Calculated properties

A-type NiSi2/Si at a doping level of 3 × 10²⁰/cm³; PBE; work of separation (WoS) 2.25 J/m²; Fermi level depth in the slab's bands 0.00 eV; log₁₀ ρc (p-type) -8.89 Ω cm²
NbN/HfO2/SiO2 heterostructure (t_HfO2 = 1.4 nm, t_SiO2 = 0.87 nm) containing 3 O-plane N, 4 contact-plane Hf and 1 second-plane B; PBEsol; work of separation (WoS) 7.99 J/m²
HfN/HfO2/SiO2 heterostructure (t_HfO2 = 1.8 nm, t_SiO2 = 0.7 nm) whose cap, oxygen and contact planes respectively contain 2 Zr, 3 vacant site(s) and 4 vacant site(s); PBE; work of separation (WoS) 7.05 J/m²